Simulation summary

When V_O in wurtzite ZnO (neutral charge state) is calculated with PBEsol (remark: a lower structure may have been missed; this charge state may not be the stable one), the distance from the vacant site to Zn (the nearest Zn) is 1.71 Å and the distance from the vacant site to Zn (the 2nd to 4th nearest Zn) is 1.77 Å.